Formula  Symmetry  System  Functional  Result
TiNbMo$_6$  Amm2  -  TPSS  density of electronic states g(E) within roughly 0.2 eV on either side of the Fermi level 0.587 states/eV per atom
TaNbMo$_2$  P4/mmm  -  WC  density of electronic states g(E) within roughly 0.2 eV on either side of the Fermi level 0.593 states/eV per atom; ⟨v$_F$⟩ 7.408 10⁵ m/s
TaNb5Fe2  I4/mmm  -  HSE06  density of electronic states g(E) within roughly 0.2 eV on either side of the Fermi level 0.768 states/eV per atom; spin polarization near the Fermi level 6.19 %; elastic stiffness coefficient c$_{11}$ 152.9 GPa; elastic stiffness coefficient c$_{12}$ 182.2 GPa; elastic stiffness coefficient c$_{13}$ 146.0 GPa; elastic stiffness coefficient c$_{33}$ 177.0 GPa
ZnPd2In  P4/mmm  -  rMS-RPBEl  density of electronic states g(E) within roughly 0.2 eV on either side of the Fermi level 0.435 states/eV per atom; ⟨v$_F$⟩ 6.576 10⁵ m/s
YPd$_2$Al  P6$_3$/mmc  at 6 GPa  optB86b-vdW  density of electronic states g(E) within roughly 0.2 eV on either side of the Fermi level 0.542 states/eV per atom
Ti$_6$PtGa  Pm$\bar{3}$  -  LDA  density of electronic states g(E) within roughly 0.2 eV on either side of the Fermi level 1.318 states/eV per atom
Sc$_3$Ag$_2$Zn  P4/mmm  on the lattice of Sc3Ni2Zn  LDA  density of electronic states g(E) within roughly 0.2 eV on either side of the Fermi level 0.832 states/eV per atom
Ti$_2$FeIr$_2$PdAl$_2$  P$\bar{4}$m2  -  MN15-L  density of electronic states g(E) within roughly 0.2 eV on either side of the Fermi level 0.487 states/eV per atom; spin polarization near the Fermi level 0.13 %; largest atomic spin magnetic moment 2.372 μ_B
Ag$_2$ZnGeSeTe$_3$  Cm  on the lattice of Ag2CdGeSeTe3  PBEsol  density of electronic states g(E) within roughly 0.2 eV on either side of the Fermi level 0.149 states/eV per atom
SnHgBe$_2$Te$_4$  P3m1  -  LDA  density of electronic states g(E) within roughly 0.2 eV on either side of the Fermi level 0.284 states/eV per atom
TiCoIrAl  Pmmm  on the lattice of TiCoNiAl  PBEsol  density of electronic states g(E) within roughly 0.2 eV on either side of the Fermi level 0.653 states/eV per atom; ⟨v$_F$⟩ 3.207 10⁵ m/s; spin polarization near the Fermi level -2.84 %; largest atomic spin magnetic moment 0.521 μ_B
W5Ru3  Pm  on the lattice of W5Mo3  SG4  density of electronic states g(E) within roughly 0.2 eV on either side of the Fermi level 0.898 states/eV per atom